At the r2SCAN level, Sn5SSe2Te2 (space group R3m) (same cell size and shape as Pb5SSe2Te2) shows a mean NN distance of 2.956 Å and a mean distance d_avg of the 6 nearest atoms from the Sn site of 3.153 Å. According to r2SCAN+rVV10, TiPtS2Se2 (space group C2/m) (on the lattice of SnPtS2Se2) has a mean NN distance of 2.482 Å and a mean distance d_avg of the 6 nearest atoms from the Ti site of 2.556 Å. According to r2SCAN, CdSiP2 (space group I-42d) (+2% biaxial strain in the (100) plane, other dimensions held) has a mean NN distance of 2.362 Å, a shortest Cd–neighbor distance in the first coordination shell of 2.600 Å and a longest Cd–neighbour distance in the first coordination sphere of 2.604 Å. At the HSE06+D3 level, S (space group P3221) (+1.5% uniaxial strain along [0001], other dimensions held) shows a mean NN distance of 2.048 Å, a shortest S–neighbor distance in the first coordination shell of 2.046 Å and a longest S–neighbour distance in the first coordination sphere of 2.051 Å. According to r2SCAN, GaBP2 (space group P3m1) (uniaxially strained by +2% along [1-100], zero transverse strain) has a mean NN distance of 2.088 Å, a shortest B–neighbor distance in the first coordination shell of 1.984 Å and a longest B–neighbour distance in the first coordination sphere of 2.161 Å. According to r2SCAN, SrCuPtSn2 (space group I-4m2) (on the lattice of SrCuPtGe2) has a mean NN distance of 2.669 Å and a mean distance d_avg of the 5 nearest atoms from the Sn site of 2.530 Å. At the r2SCAN level, SiN2 (space group Pa-3) (+2% uniaxial strain along [111], other dimensions held) shows a mean NN distance of 1.619 Å, a shortest N–neighbor distance in the first coordination shell of 1.476 Å and a longest N–neighbour distance in the first coordination sphere of 1.485 Å. According to r2SCAN+rVV10, AlSiTe3 (space group C2/m) (same cell size and shape as InSiTe3) has a mean NN distance of 2.562 Å and a mean distance d_avg of the 6 nearest atoms from the Al site of 2.884 Å. At the r2SCAN level, MgLaScCd (space group F-43m) (uniaxially strained by +2% along [100], zero transverse strain) shows a mean NN distance of 3.256 Å, a shortest Cd–neighbor distance in the first coordination shell of 3.247 Å and a longest Cd–neighbour distance in the first coordination sphere of 3.322 Å. According to r2SCAN, Co2NiSn4 (space group R-3m) (same cell size and shape as Co2AgSn4) has a mean NN distance of 2.629 Å and a mean distance d_avg of the 8 nearest atoms from the Ni site of 2.687 Å. At the PBEsol level, ordered Hf0.5Zr0.5O2 (space group Pmmn) ([010]–[100] shear strain: +2.25%) shows a mean NN distance of 2.067 Å, a shortest Hf–neighbor distance in the first coordination shell of 2.064 Å and a longest Hf–neighbour distance in the first coordination sphere of 2.065 Å. At the r2SCAN level, In2NAs (space group P-4m2) (-2.4% equibiaxial strain in (001), other strain components zero) shows a mean NN distance of 2.292 Å, a shortest N–neighbor distance in the first coordination shell of 2.212 Å and a longest N–neighbour distance in the first coordination sphere of 2.212 Å. At the PBEsol level, Au3Ga2 (space group P-3m1) (remark: doubtful) shows a mean NN distance of 2.620 Å. According to r2SCAN+D3(BJ), Hf2VS2Se4 (space group P3m1) (same cell size and shape as Hf2ZrS2Se4) has a mean NN distance of 2.581 Å and a mean distance d_avg of the 6 nearest atoms from the V site of 2.519 Å. According to r2SCAN, Zn6PbS6Se (space group R3m) (same cell size and shape as Zn6HgS6Se) has a mean NN distance of 2.344 Å and a mean distance d_avg of the 4 nearest atoms from the Pb site of 2.784 Å. At the r2SCAN level, TiAgZn2 (space group Fm-3m) (on the lattice of ZrAgZn2) shows a mean NN distance of 2.783 Å and a mean distance d_avg of the 8 nearest atoms from the Ti site of 2.783 Å. According to r2SCAN, WIrTiAl (space group F-43m) (same cell size and shape as NbIrTiAl) has a mean NN distance of 2.736 Å and a mean distance d_avg of the 8 nearest atoms from the W site of 2.736 Å. According to HSE06, In3AlPAs3 (space group R3m) (uniaxially strained by +3% along [1-100], zero transverse strain) has a mean NN distance of 2.558 Å, a shortest In–neighbor distance in the first coordination shell of 2.567 Å and a longest In–neighbour distance in the first coordination sphere of 2.667 Å. According to HSE06, ordered Ga0.8Al0.2As (space group I-4) has a mean NN distance of 2.460 Å, a unit-cell edge length a of 8.986 Å, a unit cell dimension c of 5.683 Å and a mean distance d_avg of the 4 nearest atoms from the As site of 2.461 Å. According to r2SCAN, La2Rh3Ge (space group R-3m) (same cell size and shape as Y2Rh3Ge) has a mean NN distance of 2.661 Å and a mean distance d_avg of the 16 nearest atoms from the La site of 3.160 Å. At the HSE06+D3 level, WSSe (space group P-6m2) ([1-100]–[0001] shear strain: +3.6%) shows a mean NN distance of 2.452 Å, a shortest S–neighbor distance in the first coordination shell of 2.402 Å and a longest S–neighbour distance in the first coordination sphere of 2.405 Å. At the HSE06 level, KIrS2 (space group R3m) (uniaxially strained by +3% along [0001], zero transverse strain) shows a mean NN distance of 2.598 Å, a shortest K–neighbor distance in the first coordination shell of 3.168 Å and a longest K–neighbour distance in the first coordination sphere of 4.077 Å. At the r2SCAN level, damiaoite (PtIn2) (+2.4% equibiaxial strain in (111), other strain components zero) shows a mean NN distance of 2.797 Å, a shortest Pt–neighbor distance in the first coordination shell of 2.797 Å and a longest Pt–neighbour distance in the first coordination sphere of 2.826 Å. At the r2SCAN level, Ti3Ir2Pt (space group P4/mmm) (+2.4% biaxial strain in the (001) plane, other dimensions held) shows a mean NN distance of 2.742 Å, a shortest Pt–neighbor distance in the first coordination shell of 2.838 Å and a longest Pt–neighbour distance in the first coordination sphere of 2.957 Å. At the r2SCAN level, LaY3Pd4O10 (space group Pm) (+2.4% equibiaxial strain in (001), other strain components zero) shows a mean NN distance of 2.115 Å, a shortest Pd–neighbor distance in the first coordination shell of 2.026 Å and a longest Pd–neighbour distance in the first coordination sphere of 2.099 Å. According to HSE06+D3, 2H-gallium(II) sulfide ([1-100]–[0001] shear strain: +2.4%) has a mean NN distance of 2.327 Å, a shortest Ga–neighbor distance in the first coordination shell of 2.327 Å and a longest Ga–neighbour distance in the first coordination sphere of 2.455 Å. According to r2SCAN, ZrAu4 (space group I4/m) (same cell size and shape as TiAu4) has a mean NN distance of 2.826 Å and a mean distance d_avg of the 12 nearest atoms from the Zr site of 2.876 Å. According to HSE06, 2H-Si0.5Ge0.5 ([11-20]–[0001] shear strain: +3.6%) has a mean NN distance of 2.390 Å, a shortest Si–neighbor distance in the first coordination shell of 2.390 Å and a longest Si–neighbour distance in the first coordination sphere of 2.416 Å. According to r2SCAN, indium tantalate (space group Cmmm) ([010]–[100] shear strain: +3%) has a mean NN distance of 2.004 Å, a shortest In–neighbor distance in the first coordination shell of 2.119 Å and a longest In–neighbour distance in the first coordination sphere of 2.225 Å. According to r2SCAN+rVV10, V3PtS3Se5 (space group P3m1) (same cell size and shape as Sn3PtS3Se5) has a mean NN distance of 2.497 Å and a mean distance d_avg of the 6 nearest atoms from the V site of 2.532 Å. According to PBEsol, hexagonal gallium(III) sulfide (-1% equibiaxial strain in (11-20)) (remark: doubtful) has a mean NN distance of 2.245 Å and a shortest Ga–neighbor distance in the first coordination shell of 2.202 Å. According to r2SCAN, full-Heusler ScCo2Sn (+3% equibiaxial strain in (001), other strain components zero) has a mean NN distance of 2.729 Å, a shortest Sc–neighbor distance in the first coordination shell of 2.729 Å and a longest Sc–neighbour distance in the first coordination sphere of 2.729 Å.